First-principles data

ordered InSb₀.₅As₀.₅ [P-4m2], P-4m2-type order, 33% pairs of dissimilar atoms by r2SCAN => volume per atom 31.8 Å3/atom